GGA-PBEsol run on ScAgIn2 (P4/mmm), P4/mmm order with 67% unlike pairs (remark: doubtful: the cells may differ in a second way, such as a distortion that only some of them made, so their differences needn't come from the stated change) finished: energy relative to the ordered Fm-3m structure = -106.1 meV/atom
r²SCAN run on Sr2HgGe (Pm-3m) (remark: doubtful) finished: energy relative to the ordered Fm-3m structure = 67.43 meV/atom
PET-OMat-S (machine-learned potential) run on Ba2TiRuO6 (P4/mmm), P4/mmm order with 33% unlike pairs finished: energy relative to the ordered Fm-3m structure = 18.62 meV/atom
MACE-MPA-0 (machine-learned potential) run on Ir2ZnAl (P4/mmm, tetragonal) finished: energy relative to the ordered Fm-3m structure = 28.20 meV/atom
SG4 run on ordered Hf3Zr0.5Ti0.5N (P4/mmm, tetragonal), P4/mmm site ordering, fraction of unlike pairs = 67% (remark: doubtful: it includes the strain energy of another functional's geometry) finished: energy relative to the ordered Fm-3m structure = -4.951 meV/atom
HSE run on AgSbH6 (P4/mmm, tetragonal), P4/mmm site ordering, fraction of unlike pairs = 33% (remark: doubtful: it includes the strain energy of another functional's geometry) finished: energy relative to the ordered Fm-3m structure = 94.00 meV/atom
r²SCAN run on strontium aluminum niobate (Sr2AlNbO6) (P4/mmm, tetragonal), P4/mmm site ordering, fraction of unlike pairs = 67% finished: energy relative to the ordered Fm-3m structure = 47.00 meV/atom
PET-OMAD-S (machine-learned potential) run on LiBa2PtO6 (P4/mmm, tetragonal), P4/mmm site ordering, fraction of unlike pairs = 33% finished: energy relative to the ordered Fm-3m structure = 276.8 meV/atom
r2SCAN+rVV10 run on MgNi2Ga (P42/mmc, tetragonal) (remark: doubtful) finished: energy relative to the ordered Fm-3m structure = 19.83 meV/atom
AM05+SOC run on CeLi2In (P4/mmm, tetragonal), P4/mmm site ordering, fraction of unlike pairs = 67% (remark: doubtful: it includes the strain energy of another functional's geometry) finished: energy relative to the ordered Fm-3m structure = 214.6 meV/atom
TPSS run on K2ZrPoO6 (P4/mmm, tetragonal), P4/mmm site ordering, fraction of unlike pairs = 33% (remark: doubtful: it includes the strain energy of another functional's geometry) finished: energy relative to the ordered Fm-3m structure = 57.61 meV/atom
PET-MAD-S 1.6 (machine-learned potential) run on VRu2Ga (P4/mmm, tetragonal) finished: energy relative to the ordered Fm-3m structure = 70.62 meV/atom
SCAN run on Pd2AuTl (P42/mmc, tetragonal) (remark: doubtful: it includes the strain energy of another functional's geometry) finished: energy relative to the ordered Fm-3m structure = 30.64 meV/atom
GGA-PBEsol run on Ti2MnFe (P4/mmm, tetragonal), P4/mmm site ordering, fraction of unlike pairs = 33% finished: energy relative to the ordered Fm-3m structure = -3.203 meV/atom
PET-OMat-S (machine-learned potential) run on Sr2TiRuO6 (P4/mmm, tetragonal), P4/mmm site ordering, fraction of unlike pairs = 67% finished: energy relative to the ordered Fm-3m structure = 11.62 meV/atom
PET-OMat-S+D3(BJ) (machine-learned potential) run on Ba2InBiO6 (P4/mmm), P4/mmm order with 33% unlike pairs finished: energy relative to the ordered Fm-3m structure = 29.70 meV/atom